Calculated properties

rhombohedral Sb4Te2S [R-3m] by r2SCAN+rVV10 → ρ_calc 6.01 g cm⁻³, E_hull (compound itself excluded from the hull) 14 meV atom⁻¹, crystal binding energy relative to isolated atoms 2.85 eV/atom, DOS at the Fermi level 0.01 per eV per atom
ZnInAsSe [R3m] by r2SCAN+rVV10 → ρ_calc 5.44 g cm⁻³, E_hull (compound itself excluded from the hull) 49 meV atom⁻¹, crystal binding energy relative to isolated atoms 3.07 eV/atom
tetragonal Ti6ON2 [P42/mnm] by r²SCAN → ρ_calc 4.99 g cm⁻³, E_hull (compound itself excluded from the hull) 11 meV atom⁻¹, crystal binding energy relative to isolated atoms 6.13 eV/atom, DOS at the Fermi level 0.41 per eV per atom
cubic Y2O3 [Ia-3], no spin by r²SCAN → ρ_calc 5.02 g cm⁻³, crystal binding energy relative to isolated atoms 7.21 eV/atom [experimental value: Y2O3 (Ia-3): density 5.01 g/cm³ (theoretical density); Y2O3 (cubic, Ia-3): cohesive energy 7.2726 eV per atom (0 K)]